orthorhombic CuF4Ni (No. 65) | DFT (PBE) (remark: doubtful) | net magnetic moment μ 0.4 μB/atom